Computed values

(11-20)-oriented Ga2NP surface (space group R3m, no. 160), film 7.1 angstroms in thickness
functional: PBE
conduction band minimum below the vacuum level: 4.35 eV

zinc-blende AlAs (space group F-43m), (110) surface, 6.1 Å film
functional: HSEsol
conduction band minimum below the vacuum level: 4.96 eV
measured: AlAs (F-43m): electron affinity 3.5 eV (approximate value)

(100)-oriented tetragonal hafnium dioxide surface, film 21.6 angstroms in thickness
functional: PBE
conduction band minimum below the vacuum level: 1.93 eV
measured: HfO2 (phase not stated): electron affinity 2.5 eV

bulk Janus 3R-MoSSe, atomically thin sheet, 2 monolayers
functional: HSE03
remark: doubtful
conduction band minimum below the vacuum level: 3.52 eV